Q: What does r²SCAN+rVV10 give for the polar Pca2₁ phase of Hf₀.₅Zr₀.₅O₂ with 3.12 cat.% Ca and compensating vacancies on 1.56% of O sites ((111) film at -3% biaxial strain, one quasi-random Zr16Hf15CaO63 cell)?
A: The average effective coordination number of Ca is 6.1, the mean bond length at Ca sites is 2.277 angstrom, the average effective coordination number of Hf is 6.7, the mean bond length at Hf sites is 2.106 angstrom, the average effective coordination number of Zr is 6.7 and the mean bond length at Zr sites is 2.122 angstrom.

Task: estimate the r²SCAN+rVV10 result for the polar Pca2₁ phase of HfO₂ with 3.12 cat.% Ca and compensating vacancies on 1.56% of O sites ((111) film at -2% biaxial strain, one quasi-random Hf31CaO63 cell).
Answer: average effective coordination number of Ca 5.9, mean bond length at Ca sites 2.275 angstrom, average effective coordination number of Hf 6.7, mean bond length at Hf sites 2.115 angstrom, average effective coordination number of O 3.4 and mean bond length at O sites 2.116 angstrom